Calculated properties

According to PBEsol, Be diffusion along the coincidence interface of Rh(111) with O-terminated α-quartz SiO2(0001) (matched at 13:4 surface cells, rotated by 13.9°, SiO2 strained by -1.5% and -1.5%) (remark: the same calculation in r2SCAN missed its lab check; an idealized interface) has an E_seg relative to the most stable bulk Rh site (negative = bound) of -2.85 eV.

At the PBEsol level, Ar diffusing along the Σ11 (113)[1-10] STGB of fcc Rh (remark: the same calculation in r2SCAN missed its lab check) shows an E_seg relative to the most stable bulk Rh site (negative = bound) of -0.87 eV.

According to r²SCAN, B diffusion along the coincidence interface of Rh(111) with TiN(001) (matched at 16:11 surface cells, rotated by 4.3°, TiN strained by 2.4% and -0.8%) (remark: this method missed its lab check; an idealized interface) has an E_seg relative to the most stable bulk Rh site (negative = bound) of -1.05 eV.

At the r²SCAN level, N diffusion along the coherent interface of Rh(111) with Ru(0001) (surface cell ratio 1:1, misorientation 0°, Ru strain ε1 = -0.6%, ε2 = -0.6%) (remark: this method missed its lab check; an idealized interface) shows an E_seg relative to the most stable bulk Rh site (negative = bound) of -0.14 eV.